Formula; Space group; System; Method; Remark; Result; measured
lithium bromide; P6₃/mmc, no. 194; biaxially strained by -1% in the (101̄0) plane; DFT (PBE); -; "lattice constant c 6.390 Å; density 3.511 g/cm³; mean distance to the nearest neighbour 2.730 Å; shortest distance from Li to its first shell of neighbours 2.730 Å; longest distance from Li to its first shell of neighbours 2.757 Å; strain normal to the (10-10) plane 0.615 %"; unstrained LiBr (rock-salt, Fm-3m): density = 3.46 g/cm³
ZrHfSi₂O₈; I4̄m2, no. 119; uniaxially strained by -1.6% along [100]; DFT (PBEsol); -; "lattice constant c 6.003 Å; density 5.870 g/cm³; mean distance to the nearest neighbour 1.705 Å; shortest distance from O to its first shell of neighbours 1.628 Å; longest distance from O to its first shell of neighbours 1.631 Å; mean transverse strain 0.306 %"; -
disodium disilicate; P4/mmm, no. 123; biaxially strained by -0.5% in the (100) plane; DFT (PBE); -; "lattice constant c 7.532 Å; density 3.386 g/cm³; mean distance to the nearest neighbour 1.885 Å; shortest distance from O to its first shell of neighbours 1.695 Å; longest distance from O to its first shell of neighbours 1.761 Å; strain normal to the (100) plane 0.724 %"; unstrained Na2Si2O5 (low-temperature form, P21/c): density = 2.57 g/cm³
beta-trilithium nitride; -; biaxially strained by +0.75% in the (101̄0) plane; DFT-LDA; -; "lattice constant c 6.206 Å; density 1.793 g/cm³; mean distance to the nearest neighbour 2.013 Å; shortest distance from Li to its first shell of neighbours 1.993 Å; longest distance from Li to its first shell of neighbours 2.280 Å; strain normal to the (10-10) plane -0.351 %"; "unstrained Li3N (phase not stated): density = 1.27 g/cm³ (hexagonal); unstrained Li3N (β, P63/mmc): a = 3.552, c = 6.311 Å"
VMnN; I41md; +1.5% uniaxial strain along [100]; DFT (PBE); doubtful; "lattice constant c 7.690 Å; density 6.469 g/cm³; mean distance to the nearest neighbour 1.930 Å; shortest distance from Mn to its first shell of neighbours 1.953 Å; longest distance from Mn to its first shell of neighbours 2.019 Å; mean transverse strain -0.587 %"; -
Mo₂PSe₂; R3̄m, no. 166; -; PBE+D3(BJ); doubtful; lattice constant c 23.90 Å; -
germanium carbide; R3̄m, no. 166; under 3 GPa pressure; PBE+D3(BJ); doubtful; lattice constant c 19.10 Å; -
diantimony tritelluride; R3̄m, no. 166; uniaxially strained by -0.75% along [112̄0]; PBE+D3(BJ); -; "lattice constant c 29.90 Å; density 6.630 g/cm³; mean distance to the nearest neighbour 3.031 Å; shortest distance from Sb to its first shell of neighbours 3.002 Å; longest distance from Sb to its first shell of neighbours 3.150 Å; mean transverse strain 0.254 %"; "unstrained Sb2Te3 (R-3m): density = 6.5 g/cm³ (300 K); unstrained Sb2Te3 (tetradymite, R-3m): a = 4.25, c = 30.3 Å (298 K)"
Nb₂Zr₃N₅; R3̄m, no. 166; -; r2SCAN meta-GGA; doubtful: two programs disagree under PBEsol; lattice constant c 39.06 Å; -
ZrCdAu₆Se₆; R3, no. 146; under 2 GPa pressure; DFT (PBEsol); doubtful; "lattice constant c 19.51 Å; longest distance from Zr to its first shell of neighbours 3.002 Å"; -
Ag4Ga7Al; Amm2; -; DFT (PBEsol); doubtful; lattice constant c 12.57 Å; -
AlInHgTe₄; I4̄, no. 82; uniaxially strained by +1.2% along [110]; DFT (PBEsol); -; "lattice constant c 12.14 Å; density 6.152 g/cm³; mean distance to the nearest neighbour 2.689 Å; shortest distance from Te to its first shell of neighbours 2.635 Å; longest distance from Te to its first shell of neighbours 2.835 Å; mean transverse strain -0.288 %"; -